Computed values

| Formula | System | Theory | Remark | Result |
|---|---|---|---|---|
| vacuum-separated Hf0.5Zr0.5O2 (100) slab containing 6 cation planes and constructed from the nonpolar orthorhombic structure (space group Pbcn) | indexed on a 4.9 × 5.7 × 5.2 Å cell, Hf and Zr in alternate planes, with 1 H2O taken up on each face per 30 Å² cell | HSE06 on r2SCAN+rVV10 geometries | not checked against measurements | energy relative to the bulk monoclinic (P21/c) phase and free H2O at 0 K 366.0 meV per cation; energy of the crystal that it was cut from relative to the bulk monoclinic (P21/c) phase 84.1 meV per cation |
| free-standing HfO2 slab (parent phase: polar orthorhombic Pca21, orientation: (100), cation layers: 6) | polar axis c, with 3 H2O taken up on each face per 25 Å² cell | LDA on r2SCAN+rVV10 geometries | not checked against measurements | energy relative to the bulk monoclinic (P21/c) phase and free H2O at 0 K -239.8 meV per cation; energy of the crystal that it was cut from relative to the bulk monoclinic (P21/c) phase 48.6 meV per cation |
| vacuum-separated ZrO2 (111) slab containing 8 cation layers and constructed from the monoclinic structure (space group P21/c) | with 4 H2O taken up on each face per 49 Å² cell | PBEsol on r2SCAN+rVV10 geometries | not checked against measurements | energy relative to the bulk monoclinic (P21/c) phase and free H2O at 0 K -44.4 meV per cation |